When the point defect Al_Sn in Cu2ZnSnSeS3 (No. 1) is calculated with r2SCAN with HSE06 band edges, the (0/-1) acceptor level above the valence band is 0.06 eV and the (0/-1) acceptor level below the conduction band is 1.10 eV.